r2SCAN on r2SCAN+rVV10 geometries run on free-standing α-PbO2-type (Pbcn) TiO2(100) slab with 6 cation layers, reference cell for hkl: 4.5 × 5.5 × 4.9 Å, adsorbate loading per face: 3 H2O per 27 Å² (remark: not checked against measurements; these methods wrongly put other TiO2 phases below rutile) finished: relative energy (bulk P42/mnm rutile plus free H2O at 0 K taken as zero) = -127.6 meV per cation, energy of the parent bulk crystal relative to bulk rutile (P42/mnm) = -19.5 meV per cation